Simulation summary

At the DFT-PBEsol level, Ni$_{4}$Co$_{3}$Fe$_{2}$Mn (space group Pmm2) (remark: doubtful) shows an incompressibility of 218 GPa.
According to DFT-r2SCAN, 2H-SiGe has an incompressibility of 84 GPa.